First-principles data

- Cl-covered Al(110) at a coverage of 6.7 Cl atoms/nm², starting from the clean surface, reaction Cl(g) → Cl(surface), 0.90 nm² supercell: rev-vdW-DF2//r2SCAN+rVV10 (remark: r2SCAN+rVV10 missed its lab check) average reaction energy from zero to this coverage -3.70 eV
- initially bare monoclinic HfO2 (-111) surface after exchanging 3.1 O nm⁻² for 2 Cl apiece, reaction O(surface) + Cl2(g) → 2 Cl(surface) + 1/2 O2(g), 1.31 nm² supercell: HSE06//r2SCAN+rVV10 (remark: not checked against measurements) average reaction energy from zero to this coverage -0.78 eV
- initially bare Si(111), with adatoms and rest atoms (2×2), after adsorbing 15.6 H per nm², reaction 1/2 H2(g) → H(surface), 1.53 nm² cell: rev-vdW-DF2//r2SCAN+rVV10 (remark: r2SCAN+rVV10 missed its lab check on metals; a rebuilt layer, which a real surface needn't reach) average reaction energy from zero to this coverage -0.44 eV, mean ΔE_rxn from 11.7 nm⁻² up to this coverage 0.14 eV